Computed values

Compound & Symmetry & Case & Functional & Average volume per atom [Å3/atom] \\
\hline
Tl2CdZnF6 & P4/mmm & - & PET-MAD-S 1.6 (machine-learned potential) & 15.6 \\
Cs$_{2}$Ca$_{2}$Br$_{5}$Cl & Amm2 & - & PBEsol+D3(BJ) & 32.2 \\
InBiS$_{2}$ & C2/m & at 2 GPa & DFT-PBEsol & 24.5 \\
SrCr2C2 & I4/mmm & +0.5% biaxial strain in the (001) plane & DFT-PBEsol & 13.9 \\